Computed values

compound; space group; theory; result
orthorhombic MoPd2Ge3; Pmc2_1; PET-OMat-S (machine-learned potential); lowest q = 0 optical phonon frequency ν_opt (minus sign if imaginary) 81.61 1/cm
MgLaAgSi2; I-4m2; PET-OMAD-S (machine-learned potential); lowest q = 0 optical phonon frequency ν_opt (minus sign if imaginary) 89.02 1/cm
rhombohedral Cd2Zn3STe4; R3m; PET-OMAD-S (machine-learned potential); lowest q = 0 optical phonon frequency ν_opt (minus sign if imaginary) 19.46 1/cm
Mg2Sc2Cu; I4/mmm; GGA-PBEsol; lowest q = 0 optical phonon frequency ν_opt (minus sign if imaginary) 120.4 1/cm
tetragonal ordered In0.2Al0.8N; I-4; PET-OMat-S (machine-learned potential); lowest q = 0 optical phonon frequency ν_opt (minus sign if imaginary) 196.8 1/cm
trigonal LaAu2ZnAl2; P-3m1; SevenNet-l3i5 (machine-learned potential); lowest q = 0 optical phonon frequency ν_opt (minus sign if imaginary) 52.30 1/cm
tetragonal ordered In0.8Ga0.2P; I-4m2; GGA-PBEsol; lowest q = 0 optical phonon frequency ν_opt (minus sign if imaginary) 53.39 1/cm
tetragonal Ru2ZnO6; P4_2/mnm; GGA-PBEsol; lowest q = 0 optical phonon frequency ν_opt (minus sign if imaginary) 113.2 1/cm
tetragonal Cs3H2F; I4/mmm; GGA-PBEsol; "lowest q = 0 optical phonon frequency ν_opt (minus sign if imaginary) 32.48 1/cm; mean high-frequency relative permittivity 3.036; n∞ (orientational average) 1.742; birefringence Δn (ne − no) -0.020"
Ti2Nb3Ru5; C2/m; GGA-PBEsol; lowest q = 0 optical phonon frequency ν_opt (minus sign if imaginary) 99.32 1/cm
rhombohedral RbCrSe2; R-3m; GGA-PBEsol; lowest q = 0 optical phonon frequency ν_opt (minus sign if imaginary) 75.53 1/cm
trigonal AlGeTe3; P-31m; rVV10; lowest q = 0 optical phonon frequency ν_opt (minus sign if imaginary) 52.41 1/cm
orthorhombic Hf2TaMoSi2; Pmc2_1; GGA-PBEsol; lowest q = 0 optical phonon frequency ν_opt (minus sign if imaginary) 92.42 1/cm
tetragonal TaMo6; I4/mmm; EAM (force field); lowest q = 0 optical phonon frequency ν_opt (minus sign if imaginary) 83.40 1/cm
monoclinic Ca5MgS6; C2/m; GGA-PBEsol; lowest q = 0 optical phonon frequency ν_opt (minus sign if imaginary) 146.9 1/cm
tetragonal Rb2TeCl2Br4; I4/m; PET-OMAD-S (machine-learned potential); lowest q = 0 optical phonon frequency ν_opt (minus sign if imaginary) -28.08 1/cm